Calculated properties

## PuHCl₅ (No. 15)
r2SCAN+rVV10 results
mean electron mass: 6.60 m_e

## Li4BeH6 (Cc)
DFT-r2SCAN results
mean electron mass: 1.40 m_e

## LiSrAmTeO₆ (No. 7)
DFT-r2SCAN results
mean electron mass: 9.10 m_e

## Na₃B₅O₈S (No. 14)
DFT-r2SCAN results
mean electron mass: 0.57 m_e

## Fr₂Cd₂O₃ (No. 12)
DFT-r2SCAN results
mean electron mass: 0.25 m_e

## C₃H₉Br₃P₂ (No. 14)
r2SCAN+rVV10 results
mean electron mass: 2.40 m_e

## MoB₂O₆ (No. 72)
DFT-r2SCAN results
mean electron mass: 6.40 m_e

## Bi₅FeTi₃O₁₅ (No. 8)
r2SCAN+U results
mean electron mass: 2.20 m_e